Q: What does HSE06 give for Ti4CO (space group P2/m)?
A: The lowest q = 0 optical phonon frequency ν_opt (minus sign if imaginary) is 180.0 cm⁻¹.

Q: What does mBEEF give for barium metaniobate (space group C2/m)?
A: The formation enthalpy is -3.16 eV per atom.

Task: estimate the r2SCAN+D3(BJ) result for Ag2In2SeSTe2 (space group C2).
Answer: calculated electronic band gap 0.60 eV

Task: estimate the rev-vdW-DF2 result for GeSi6C7 (space group I-4m2) (remark: doubtful: it includes the strain energy of another functional's geometry).
Answer: formation enthalpy -0.19 eV per atom

Q: What does r2SCAN give for Sr2ZrAlO6 (space group Fm-3m)?
A: The density of electronic states g(E) within roughly 0.2 eV on either side of the Fermi level is 0.456 states/eV per atom, the G_Hill is 92.18 GPa, the VRH-averaged elastic modulus E is 233.4 GPa, the C11 is 302.7 GPa, the C12 is 98.17 GPa and the C44 is 86.01 GPa.

Task: estimate the HISS result for L12 TaIr3 (space group Pm-3m) (under 6 GPa).
Answer: lowest q = 0 optical phonon frequency ν_opt (minus sign if imaginary) 140.5 cm⁻¹

Q: What does r2SCAN give for ZrAgGa2 (space group P4/mmm) (biaxially strained by +3% in the (001) plane)?
A: The a-axis lattice constant is 4.339 Å, the c-axis lattice parameter is 3.835 Å, the density is 7.785 g/cm^3, the average nearest-neighbour interatomic distance is 2.896 Å, the minimum first-shell coordination distance d_min of Ag is 2.896 Å and the longest Ag bond length in the first coordination shell is 3.068 Å.

Task: estimate the PET-OMAD-S (machine-learned potential) result for half-Heusler ZrPtSn ([001] axis strained uniaxially by +3%).
Answer: cell volume per atom 21.4 Å^3/atom